Task: estimate the r2SCAN result for CaRhAs2 (I4/mmm).
Answer: wavelength of the reflectance dip 580 nm and dip reflectance 47 %

Task: estimate the r2SCAN result for SrMoO₃(SeO₃) (P-1).
Answer: CBM effective mass 2.40 m0

Task: estimate the r2SCAN result for Ag₃MnPd₃O₈ (C2/m).
Answer: mean Ag Bader volume 21.5 Å^3, mean Mn Bader volume 6.7 Å^3, mean Pd Bader volume 12.8 Å^3 and mean O Bader volume 11.6 Å^3

Task: estimate the r²SCAN+rVV10 result for Rb₃BiNp₂Se₆ (C2/m).
Answer: magnetic moment at the Np site 3.76 μ_B

Q: What does r²SCAN+rVV10 give for BaSrPt (C2/m)?
A: The bulk modulus B0 is 18 GPa.

Q: What does r²SCAN+U give for Ag₃Co₂Cl₈ (C2/m)?
A: The n(Ag 4d) per atom summed over filled states is 9.8, the barycentre of the filled part of the Ag 4d band referenced to the Fermi energy is -2.23 eV, the n(Co 3d) per atom summed over filled states is 7.2, the barycentre of the filled part of the Co 3d band referenced to the Fermi energy is -3.62 eV, the n(Cl 3p) per atom summed over filled states is 5.6 and the barycentre of the filled part of the Cl 3p band referenced to the Fermi energy is -2.73 eV.

Q: What does r2SCAN give for Rb₃Ho(AsO₄)₂ (P-3m1)?
A: The CBM effective mass is 0.45 m0.

Task: estimate the r2SCAN result for La2CdPtO6 (P21/c).
Answer: formation energy per atom -2.37 eV per atom

Task: estimate the r2SCAN result for FeNi9Si2 (P4/mmm).
Answer: ρ × λ (worst axis) 30.9 ×10⁻¹⁶ Ω m² and charge-current spin polarization Pj 64 %

Task: estimate the r2SCAN result for Y₂MgIr₃Ge₄ (P-4m2).
Answer: main component Vzz of the EFG tensor at Y 3.84 ×10²¹ V/m², EFG asymmetry parameter η at the Y site 0.19, main component Vzz of the EFG tensor at Mg 0.77 ×10²¹ V/m², EFG asymmetry parameter η at the Mg site 0.00, Mg quadrupolar coupling magnitude 3.70 MHz and highest nuclear quadrupole resonance frequency of magnesium 1.11 MHz

Q: What does r2SCAN give for La₃Cu₂Sn₄ (C2/m)?
A: The shortest Cu–Sn distance is 2.53 Å, the shortest La–Cu distance is 3.25 Å and the shortest La–Sn distance is 3.38 Å.

Task: estimate the r2SCAN result for KPb₂F₅ (Cmcm).
Answer: electron effective mass for density of states calculations 2.0 m0, CB effective density of states at room temperature 7.1e+19 cm⁻³, energy separation between the two lowest conduction bands 0.00 eV, effective mass of a hole (m*h) 1.7 m0, mh* (DOS) 3.5 m0 and valence band effective density of states Nv at room temperature 1.6e+20 cm⁻³

Q: What does r2SCAN give for CaAl₂Ge₂O₈ (P-3)?
A: The bulk modulus B0 is 100 GPa.

Task: estimate the r²SCAN+rVV10 result for Pb₆Bi₂Po₂S₇ (R-3m).
Answer: main component Vzz of the EFG tensor at Bi 0.98 ×10²¹ V/m², EFG asymmetry parameter η at the Bi site 0.00, Bi quadrupolar coupling magnitude 10.0 MHz, highest nuclear quadrupole resonance frequency of bismuth 1.67 MHz, main component Vzz of the EFG tensor at Po 15.6 ×10²¹ V/m² and EFG asymmetry parameter η at the Po site 0.00

Task: estimate the r2SCAN result for FePd₅Zn₂ (Pbam).
Answer: average Fe Bader charge 0.79 e, average Pd Bader charge -0.36 e and average Zn Bader charge 0.51 e

In the lab, F2 (solid) shows a density of 1.9 g/cm³. In the lab, F2 (solid, Pm-3n) shows a cohesive energy of 0.867 eV per atom (heat of atomization at melting point).
Task: estimate the r²SCAN+rVV10 result for F (Cmce).
Answer: distance to the convex hull 0.0 meV atom⁻¹, crystal binding energy relative to isolated atoms 0.98 eV per atom and D_calc 2.43 g/cm³